At the DFT-PBEsol level, Hf<sub>2</sub>AsP (R-3m) shows a V/N of 18.3 Å³ per atom.
At the r²SCAN+SOC level, the neutral point defect Va<sub>Zr</sub> in Zr<sub>6</sub>AuSn (Pm-3) (32 atoms/cell) shows a density of states within about 0.4 eV of the Fermi energy of 0.929 states/eV per atom.